rhombohedral ClIn2Sb (space group R-3m, no. 166)
functional: GGA-PBE
DOS near E_F (about ±0.2 eV): 0.465 states/eV per atom

rock-salt SnSb (space group Fm-3m)
functional: WC
DOS near E_F (about ±0.2 eV): 0.466 states/eV per atom
average band velocity magnitude at E_F: 13.17 10⁵ m/s

D023 ZrAl3 (space group I4/mmm), +3% biaxial strain in the (001) plane
functional: TPSS
DOS near E_F (about ±0.2 eV): 0.304 states/eV per atom

SrSi2 (space group P-3m1)
functional: PBE+SOC
DOS near E_F (about ±0.2 eV): 0.221 states/eV per atom
average band velocity magnitude at E_F: 6.233 10⁵ m/s

alpha-moly disilicide (space group I4/mmm, no. 139), +0.8% [110] uniaxial strain
functional: rSCAN
DOS near E_F (about ±0.2 eV): 0.071 states/eV per atom

trigonal GePt6Si2 (space group P31m, no. 157), +1.5% (0001) biaxial strain
functional: WC
remark: doubtful: the cell's symmetry or starting geometry may have kept it from a lower structure
DOS near E_F (about ±0.2 eV): 0.181 states/eV per atom

monoclinic Al5Ni (space group C2/m, no. 12), -3% [100] uniaxial strain
functional: GGA-PBE
DOS near E_F (about ±0.2 eV): 0.353 states/eV per atom
E(ε) − E(0): 3.723 meV atom⁻¹
applied uniaxial stress (σ > 0 for tension): -2.934 GPa

TaMoTe4, sheet
functional: r²SCAN
DOS near E_F (about ±0.2 eV): 0.655 states/eV per atom
average two-dimensional elastic modulus E_2D: 67.86 N/m